Computed values

According to PET-OMat-S (machine-learned potential), cubic CrFe4Pt (F-43m) has a longitudinal sound speed in the polycrystalline material of 5.067 km/s, a transverse acoustic velocity v_T in polycrystalline form of 2.963 km/s and an elastic Debye temperature θ_D of 421.8 K.